DFT results

1. W(110) (clean surface), reaction SiH(NMe2)3 → Si(NMe2)3* + H* (SiH(NMe2)3 = tris(dimethylamino)silane) at a full inhibitor layer of aniline (bound by aniline → C6H6N* + ½ H2; 2.7 per nm²), less one molecule per cell,, lateral cell area 1.48 nm², under 10 Pa of gas: transition-state theory on optB88-vdW//r²SCAN+rVV10 (remark: not checked against measurements; with estimated vibrations) Arrhenius activation energy of the surface reaction starting from the adsorbed state at 250 °C 0.63 eV, log10 of the rate constant from the adsorbed state in s⁻¹ at 250 °C 4.2, log10(k$_{rev}$/s⁻¹) at 250 °C 9.0, log10 of the probability of reaction per gas-surface collision at 250 °C -3.8
2. amorphous HfO$_{2}$ with 6.7 OH/nm², reaction OH* + OctSH → C8H17S* + H2O (OctSH = 1-octanethiol), lateral cell area 2.39 nm², under 10 Pa of gas: transition-state theory on ωB97M-V//r²SCAN+rVV10 (remark: r2SCAN+rVV10 missed its lab check on sticking probabilities; a lower path may exist; one patch of a glass that a learned potential made) Arrhenius activation energy of the surface reaction starting from the adsorbed state at 250 °C 0.65 eV, log10 of the rate constant from the adsorbed state in s⁻¹ at 250 °C 5.9, log10(k$_{rev}$/s⁻¹) at 250 °C 10.5, log10 of the probability of reaction per gas-surface collision at 250 °C -0.7
3. Ru(0001) (clean surface), reaction Hf(NMe2)4 → C8H23HfN4* + H* (by C-H scission; Hf(NMe2)4 = tetrakis(dimethylamido)hafnium) at a full inhibitor layer of 1-hexene (bound by BuCHCH2 → C6H11* + ½ H2; 4.4 per nm²), less one molecule per cell,, lateral cell area 1.57 nm², under 10 Pa of gas: transition-state theory on rev-vdW-DF2//r²SCAN+rVV10 (remark: not checked against measurements; with estimated vibrations) Arrhenius activation energy of the surface reaction starting from the adsorbed state at 250 °C 1.14 eV, log10 of the rate constant from the adsorbed state in s⁻¹ at 250 °C -2.3, log10(k$_{rev}$/s⁻¹) at 250 °C 7.5, log10 of the probability of reaction per gas-surface collision at 250 °C -14.2
4. bare TiN(100), reaction Mo(MeCp)(CO)2(NO) → O* + C8H7MoNO2* (Mo(MeCp)(CO)2(NO) = dicarbonyl(methylcyclopentadienyl)(nitrosyl)molybdenum) at a full inhibitor layer of aniline (bound by aniline → C6H6N* + ½ H2; 4.5 per nm²), 1.78 nm² cell, gas at 10 Pa: transition-state theory on r²SCAN+rVV10 (remark: not checked against measurements; from a constrained structure, not a true saddle; its electronic state is in doubt; with estimated vibrations) Arrhenius activation energy of the surface reaction starting from the adsorbed state at 250 °C 3.38 eV, log10(ν / s⁻¹) of the reaction out of the adsorbed state at 250 °C 10.5, log10 of the rate constant from the adsorbed state in s⁻¹ at 250 °C -22.1
5. bare Cu(111), reaction Hf(NMe2)4 → Hf(NMe2)3* + NMe2* (Hf(NMe2)4 = tetrakis(dimethylamido)hafnium) at a full inhibitor layer of octylphosphonic acid (bound by OctPO3H2 → PC8H18O3* + ½ H2; 5.4 per nm²), 1.48 nm² cell, gas at 10 Pa: transition-state theory on r²SCAN+rVV10 (remark: not checked against measurements; a surface atom is drawn up, over an unknown barrier; from a constrained structure, not a true saddle; its electronic state is in doubt; the inhibitors move aside, over an unknown barrier; with estimated vibrations) Arrhenius activation energy of the surface reaction starting from the adsorbed state at 250 °C 4.77 eV, log10(ν / s⁻¹) of the reaction out of the adsorbed state at 250 °C 9.9, log10 of the rate constant from the adsorbed state in s⁻¹ at 250 °C -36.0, log10 of the probability of reaction per gas-surface collision at 250 °C -50.9
6. methylated amorphous SiO2 (a model of SiOCH), with 2.8 Si-CH3 and 1.4 OH per nm², carrying the product of O-H* + Ru(acac)2(CO)2 → O-Ru(acac)(CO)2* + Hacac, reaction Ru(acac)(CO)2* + H2 → RuH(CO)2* + Hacac, 1.45 nm² cell, gas at 10 Pa: transition-state theory on HSE06-D3(BJ)//r²SCAN+rVV10 (remark: not checked against measurements; one patch of a glass that a learned potential made; the slab may have a lower form) Arrhenius activation energy of the surface reaction starting from the adsorbed state at 250 °C 0.77 eV, log10 of the rate constant from the adsorbed state in s⁻¹ at 250 °C 5.3, log10(k$_{rev}$/s⁻¹) at 250 °C 1.4, −k$_{B}$ d ln k$_{des}$/d(1/T) of the gaseous product at 250 °C 1.34 eV, log10 of the rate coefficient for desorption of the gaseous product in s⁻¹ at 250 °C 5.1, log10 of the probability of reaction per gas-surface collision at 250 °C -7.6